First-principles data

Formula	Symmetry	System	Theory	Remark	Result	measured
MgCoGe	P4/nmm	-	r2SCAN	-	K0 104 GPa	-
NaSb(BO3)2	R-3	-	r2SCAN	-	ΔHf -2.21 eV atom⁻¹	-
LaIr2Si	I41/amd	-	PBE	-	D_calc 11.92 g/cm3; energy above the lowest-energy combination of other phases -65 meV/atom; E_coh 6.84 eV atom⁻¹; DOS at the Fermi level 0.36 per eV per atom	-
FeCrO3	C2/m	-	r²SCAN+U	-	cell volume per atom 10.8 Å³ per atom	-
Ba2ScRuO6	Fm-3m	-	r²SCAN+rVV10	-	D_calc 6.42 g/cm3; energy above the lowest-energy combination of other phases -109 meV/atom; E_coh 6.09 eV atom⁻¹	-
La2FeWN5	P4/mmm	-	r2SCAN	-	total magnetic moment per atom 0.00 Bohr magnetons per atom	-
RbBiO3	P3	compare: structure	PBE against the same structure	-	PBE energy relative to the lower-energy structure reported in the trial 26 meV/atom	-
MgNi3O4	Pm-3m	-	r2SCAN	-	K0 204 GPa	-
Cs2UO2Br4	P21/c	-	r²SCAN+rVV10	-	ΔHf -2.29 eV atom⁻¹	-
Ti2Mo2C3P	P63/mmc	-	r2SCAN	-	D_calc 6.57 g/cm3; E_coh 6.52 eV atom⁻¹; DOS at the Fermi level 0.22 per eV per atom	-
Si3O4BrCl3	C2	-	r2SCAN	-	ΔHf -2.22 eV atom⁻¹	-
Na3LuSb2	Ibam	-	r2SCAN	-	total magnetic moment per atom 0.00 Bohr magnetons per atom	-
ordered Cs0.6Li0.4Cl	P-4m2	-	r²SCAN+rVV10	-	D_calc 3.45 g/cm3; energy above the lowest-energy combination of other phases 18 meV/atom; E_coh 3.45 eV atom⁻¹	-
Li2HgSI2	Cmc21	-	r²SCAN+rVV10	-	ΔHf -0.99 eV atom⁻¹	-
Rb2LuIO6	Fm-3m	-	r2SCAN	-	cell volume per atom 14.0 Å³ per atom	-
Tc2FeBe3	P63/mmc	-	r2SCAN	-	K0 215 GPa	-
BaMnRuAs2	P4/mmm	-	r2SCAN	-	total magnetic moment per atom 0.00 Bohr magnetons per atom	-
PbO2	P-3m1	-	HSE06+D3	-	calculated direct gap Eg^dir 1.84 eV; D_calc 9.38 g/cm3	PbO2 (plattnerite, P42/mnm): density 9.375 g/cm³ (given as specific gravity)
AgBaScSe3	Cmcm	-	r²SCAN+rVV10	-	calculated E_gap 1.17 eV	-
Y3Ni2PtAl3	P-62m	-	r2SCAN	-	calculated E_gap 0.00 eV	-
Cs2NiMnCl6	P4/mmm	-	r²SCAN+U+rVV10	-	total magnetic moment per atom 0.00 Bohr magnetons per atom	-
BaFeH8	Amm2	-	r2SCAN	-	D_calc 3.39 g/cm3; energy above the lowest-energy combination of other phases 60 meV/atom; E_coh 2.72 eV atom⁻¹	-
elpasolite Cs2NaScBr6	-	element: Na, temperature: 800, vacancies: 4	PET-MAD, by classical dynamics	an upper limit	base-10 logarithm of the sodium tracer diffusivity D* (or its upper bound) at 800 K and 4% vacancies on the Na sublattice, by MD using a universal MLIP -7.74 cm²/s; log₁₀ σ_Na (ionic, 800 K, 4% of Na sites vacant, universal-potential MD, value or upper limit) -3.97 S/cm	-
KPt2AlO6	P-31m	-	HSE06	-	K_HSE06 66 GPa; shear modulus calculated with the HSE06 hybrid functional 33 GPa; Young's modulus E from the HSE06 hybrid functional 84 GPa	-